Task: estimate the HSE06 on r²SCAN geometries result for an O atom (bonded to 1 In and 2 Ga; 3.58 Å from the defect) at interstitial H (charge +1; as a hydroxyl; nearest metals Zn at 2.2 Å, Ga at 2.3 Å, In at 2.4 Å, In at 2.6 Å and Zn at 2.7 Å) in amorphous InGaZnO4 (remark: such values missed their lab check; a learned potential made the glass).
Answer: ¹⁷O C_Q 3.76 MHz

Q: What does LAK on r²SCAN geometries give for an O atom (bonded to 4 In; 2.37 Å from the defect) at interstitial H (charge +1; as a hydroxyl; nearest metals Zn at 2.4 Å, In at 2.5 Å, In at 2.8 Å, In at 3.0 Å and In at 3.1 Å) in amorphous In-Ga-Zn oxide (In:Ga:Zn = 5:1:3) (remark: such values missed their lab check; a learned potential made the glass)?
A: The ¹⁷O C_Q is -2.29 MHz.

Q: What does HSE06 on r²SCAN geometries give for an O atom (bonded to 3 In at 2.08 to 2.27 Å) in non-crystalline In–Ga–Zn oxide with [In]:[Ga]:[Zn] = 10:1:1 (undefected host, quenched structure no. 1) (remark: such values missed their lab check; a learned potential made the glass)?
A: The ¹⁷O C_Q is -3.05 MHz.

Task: estimate the HSE06 on r²SCAN geometries result for an O atom (bonded to 1 Ga and 2 Zn; 3.01 Å from the defect) at an O vacancy holding one H (charge +1; as H on metal; the missing O was bonded to 2 Ga and 1 Zn; nearest metals Ga at 1.8 Å, Zn at 2.3 Å, Ga at 2.3 Å, Zn at 3.1 Å and Ga at 3.1 Å) in non-crystalline In–Ga–Zn oxide with [In]:[Ga]:[Zn] = 1:3:6 (remark: such values missed their lab check; a learned potential made the glass).
Answer: ¹⁷O C_Q 5.21 MHz

Q: What does r²SCAN with semicore states give for an O atom (bonded to 2 In, 1 Ga and 1 Zn at 1.97 to 2.15 Å) in amorphous In-Ga-Zn oxide (In:Ga:Zn = 3:1:1) (defect-free, quenched sample 2) (remark: such values missed their lab check; a learned potential made the glass)?
A: The ¹⁷O C_Q is 2.59 MHz.

Task: estimate the HSE06 on r²SCAN geometries result for an O atom (bonded to 3 In and 1 Ga at 1.86 to 2.31 Å) in amorphous In-Ga oxide (In:Ga = 1:1) (defect-free, quenched sample 3) (remark: such values missed their lab check; a learned potential made the glass).
Answer: ¹⁷O C_Q -2.13 MHz

Task: estimate the r2SCAN meta-GGA result for an O atom (bonded to 1 In and 2 Zn; to 1 In and 3 Zn without the defect; 3.40 Å from the defect) at interstitial H (charge -1; as a hydroxyl; nearest metals Zn at 2.5 Å, Zn at 2.6 Å, In at 2.7 Å, In at 2.9 Å and Zn at 2.9 Å) in non-crystalline In–Ga–Zn oxide with [In]:[Ga]:[Zn] = 2:1:3 (remark: such values missed their lab check; a learned potential made the glass; it may ionize in a larger cell; metals trap two of the electrons, and in HSE06 such forms are almost never as stable as charge +1).
Answer: ¹⁷O C_Q 3.24 MHz and quadrupole asymmetry parameter η 0.58

Q: What does r2SCAN meta-GGA give for an O atom (bonded to 1 Ga and 2 Zn; 2.72 Å from the defect) at interstitial H (charge -1; as H on metal; nearest metals Zn at 1.6 Å, Zn at 2.0 Å, Zn at 2.5 Å, Zn at 2.7 Å and Zn at 3.1 Å) in non-crystalline In–Ga–Zn oxide with [In]:[Ga]:[Zn] = 1:1:4 (remark: such values missed their lab check; a learned potential made the glass; usually not the lowest form at this charge; the sign means little, as η is near 1)?
A: The ¹⁷O C_Q is -3.37 MHz and the quadrupole asymmetry parameter η is 0.99.

Task: estimate the r2SCAN meta-GGA result for an O atom (bonded to 1 In and 2 Ga; 1.61 Å from the defect) at interstitial H (charge -1; as a hydroxyl; nearest metals Zn at 2.4 Å, Ga at 2.5 Å, Ga at 2.6 Å, In at 2.8 Å and Ga at 2.8 Å) in amorphous In-Ga-Zn oxide (In:Ga:Zn = 2:1:2) (remark: such values missed their lab check; a learned potential made the glass; the structure isn't a minimum in HSE06; it may ionize in a larger cell; metals trap two of the electrons, and in HSE06 such forms are almost never as stable as charge +1; includes a lasting rearrangement of the glass).
Answer: ¹⁷O C_Q -3.56 MHz and quadrupole asymmetry parameter η 0.81

Task: estimate the r2SCAN meta-GGA result for an O atom (bonded to 2 In and 1 Zn; 2.92 Å from the defect) at an O vacancy holding two H (charge +2; as one H on metal and a hydroxyl; the missing O was bonded to 1 Ga and 3 Zn; nearest metals Zn at 1.8 Å, Zn at 1.9 Å, Zn at 2.1 Å, Ga at 2.4 Å and In at 3.4 Å) in non-crystalline In–Ga–Zn oxide with [In]:[Ga]:[Zn] = 1:2:1 (remark: such values missed their lab check; a learned potential made the glass).
Answer: ¹⁷O C_Q 5.82 MHz and quadrupole asymmetry parameter η 0.23

Task: estimate the LAK on r²SCAN geometries result for an O atom (bonded to 2 In and 2 Zn; 3.94 Å from the defect) at an O vacancy holding one H (charge -1; as H on metal; the missing O was bonded to 2 Ga and 1 Zn; nearest metals Ga at 1.6 Å, Zn at 2.0 Å, In at 3.0 Å, Zn at 3.2 Å and Zn at 3.4 Å) in non-crystalline In–Ga–Zn oxide with [In]:[Ga]:[Zn] = 1:1:2 (remark: such values missed their lab check; a learned potential made the glass; it may ionize in a larger cell; metals trap two of the electrons, and in HSE06 such forms are almost never as stable as charge +1; includes a lasting rearrangement of the glass).
Answer: ¹⁷O C_Q 1.81 MHz

Q: What does LAK on r²SCAN geometries give for an O atom (of a hydroxyl; neighbours Zn at 1.95 Å (which has 5 O), Ga at 1.96 Å (5 O); H at 0.969 Å; 0.97 Å from the defect) at interstitial H (charge -1; as a hydroxyl; nearest metals Zn at 2.4 Å, Ga at 2.4 Å, Ga at 2.9 Å, Ga at 3.1 Å and Ga at 3.6 Å) in Ga-Zn-O in the amorphous phase (Ga:Zn at. ratio 5:1) (remark: such values missed their lab check; a learned potential made the glass; metals trap two of the electrons, and in HSE06 such forms are almost never as stable as charge +1; includes a lasting rearrangement of the glass)?
A: The ¹⁷O C_Q is 7.76 MHz and the quadrupole asymmetry parameter η is 0.86.

Task: estimate the HSE06 on r²SCAN geometries result for an O atom (bonded to 4 In; 2.97 Å from the defect) at an O vacancy (charge 0; the missing O was bonded to 1 In and 2 Ga; nearest metals Ga at 2.0 Å, In at 2.0 Å, Ga at 2.7 Å, Ga at 3.2 Å and In at 3.5 Å) in In-Ga-O in the amorphous phase (In:Ga at. ratio 3:1) (remark: such values missed their lab check; a learned potential made the glass).
Answer: ¹⁷O C_Q 3.30 MHz

Q: What does HSE06 on r²SCAN geometries give for an O atom (bonded to 2 In and 2 Zn; 2.97 Å from the defect) at interstitial H (charge +1; as a hydroxyl; nearest metals Zn at 2.5 Å, Zn at 2.5 Å, In at 2.7 Å, In at 2.9 Å and Zn at 3.1 Å) in In-Zn-O in the amorphous phase (In:Zn at. ratio 1:2) (remark: such values missed their lab check; a learned potential made the glass; includes a lasting rearrangement of the glass)?
A: The ¹⁷O C_Q is -2.22 MHz.

Q: What does LAK on r²SCAN geometries give for an O atom (bonded to 1 Ga and 3 Zn; 3.24 Å from the defect) at an O vacancy holding one H (charge +1; as H on metal; the missing O was bonded to 2 Ga and 1 Zn; nearest metals Ga at 1.7 Å, Zn at 2.9 Å, Ga at 3.0 Å, Zn at 3.4 Å and Zn at 3.4 Å) in amorphous Ga-Zn oxide (Ga:Zn = 1:2) (remark: such values missed their lab check; a learned potential made the glass)?
A: The ¹⁷O C_Q is 2.97 MHz.

Task: estimate the r2SCAN meta-GGA result for an O atom (bonded to 1 In and 3 Zn; 3.66 Å from the defect) at interstitial H (charge +1; as a hydroxyl; nearest metals Zn at 2.4 Å, In at 2.5 Å, Zn at 2.6 Å, In at 2.6 Å and In at 2.7 Å) in In-Zn-O in the amorphous phase (In:Zn at. ratio 1:1) (remark: such values missed their lab check; a learned potential made the glass; the sign means little, as η is near 1).
Answer: ¹⁷O C_Q -2.06 MHz and quadrupole asymmetry parameter η 0.90

Q: What does r²SCAN with semicore states give for an O atom (bonded to 3 In at 2.13 to 2.28 Å) in non-crystalline In–Ga–Zn oxide with [In]:[Ga]:[Zn] = 2:1:1 (undefected host, quenched structure no. 7) (remark: such values missed their lab check; a learned potential made the glass)?
A: The ¹⁷O C_Q is 4.71 MHz.

Q: What does r2SCAN meta-GGA give for an O atom (bonded to 2 In and 1 Ga at 1.88 to 2.26 Å) in non-crystalline In–Ga–Zn oxide with [In]:[Ga]:[Zn] = 4:2:3 (undefected host, quenched structure no. 6) (remark: such values missed their lab check; a learned potential made the glass)?
A: The ¹⁷O C_Q is 3.40 MHz and the quadrupole asymmetry parameter η is 0.58.

Task: estimate the r2SCAN meta-GGA result for an O atom (bonded to 3 In at 2.02 to 2.10 Å) in non-crystalline In–Ga–Zn oxide with [In]:[Ga]:[Zn] = 2:2:1 (undefected host, quenched structure no. 4) (remark: such values missed their lab check; a learned potential made the glass).
Answer: ¹⁷O C_Q 4.28 MHz and quadrupole asymmetry parameter η 0.24

Q: What does HSE06 on r²SCAN geometries give for an O atom (bonded to 3 Ga; 3.06 Å from the defect) at an O vacancy (charge 0; the missing O was bonded to 3 Ga; nearest metals Ga at 1.4 Å, Ga at 1.6 Å, Ga at 2.1 Å, Ga at 3.0 Å and Ga at 3.4 Å) in amorphous Ga2O3 (remark: such values missed their lab check; a learned potential made the glass)?
A: The ¹⁷O C_Q is 6.17 MHz.

Q: What does LAK on r²SCAN geometries give for an O atom (bonded to 4 In; 2.65 Å from the defect) at an O vacancy holding one H (charge +1; as H on metal; the missing O was bonded to 4 In; nearest metals In at 2.0 Å, In at 2.1 Å, In at 2.4 Å, In at 2.4 Å and In at 3.7 Å) in non-crystalline In2O3 (remark: such values missed their lab check; a learned potential made the glass)?
A: The ¹⁷O C_Q is 1.28 MHz.